First-principles data

When the etch step (*Si)2(*SiH)SiH + HF(g) → (*Si)2SiHF + *SiH2 (HF breaking the Si-Si dimer bond) on mono-H-terminated Si(100)-(2×1) (one H bonded to each dimer atom) (surface unit cell of 1.18 nm²) is calculated with HSE06-D3(BJ)//r2SCAN+rVV10 (remark: not checked against measurements), the adsorption energy before reaction (negative if bound) is -0.19 eV and the reaction energy (from the separated reactants to the product) is -1.08 eV.